Computed values

compound, space group, system, functional, remark, average in-plane stress (σ_xx + σ_yy)/2 (tensile > 0) [GPa]
FePt2Zn intermetallic, "P4/mmm, tetragonal", under biaxial strain of +1.2% in the (001) plane, LDA, -, 3.076
Hf3ZrO8, P-4m2, -1% biaxial strain in the (001) plane, r²SCAN, -, -6.380
CoPdNi intermetallic, "Imm2, orthorhombic", under biaxial strain of -1.6% in the (001) plane, PBEsol, -, -6.009
RbYbSe2, R-3m, "+1% biaxial strain in the (0001) plane, other dimensions held", r²SCAN, doubtful: two programs disagree under PBEsol, 0.993
AgCu4CoSn2 intermetallic, "Pmm2, orthorhombic", under biaxial strain of -2% in the (010) plane, optPBE-vdW, -, -2.756
TaNb9 intermetallic, "P4/mmm, tetragonal", under biaxial strain of -1% in the (001) plane, PBEsol, -, -2.409
scandium zinc antimonide (Sc2ZnSb4), "P-4m2, tetragonal", under biaxial strain of -1.6% in the (001) plane, vdW-DF2, -, -1.504
inverse Heusler Mn2CoGe, -, under biaxial strain of -2.25% in the (001) plane, r²SCAN, "doubtful: the run may have ended in a false, metastable or unconverged electronic or spin state", -0.177
rubidium gallium hafnium oxide (RbGaHf2O6), "P4/mmm, tetragonal", under biaxial strain of +4.5% in the (110) plane, PBEsol, -, 11.87
Sb2InSn, P4/mmm, "-3% biaxial strain in the (001) plane, other dimensions held", optB88-vdW, -, -4.477
In2AlN2As, "P3m1, trigonal", under biaxial strain of +1% in the (0001) plane, GAM, -, 1.435
Ru2FeAl intermetallic, "Fm-3m, cubic", under biaxial strain of +0.8% in the (110) plane, r²SCAN, not the ground state, 3.647
A15 Cr3Ir, -, under biaxial strain of +1.5% in the (001) plane, r²SCAN, doubtful, 7.162
Sc3CoAg2 intermetallic, "P4/mmm, tetragonal", under biaxial strain of +1.5% in the (001) plane, PBEsol, -, 1.547
calcium ferrite-type CaAl2O4, Pnma, +3% biaxial strain in the (001) plane, r²SCAN, -, 10.79
HgGeSe, "Pmn2_1, orthorhombic", under biaxial strain of +3.6% in the (001) plane, PBEsol, -, 1.820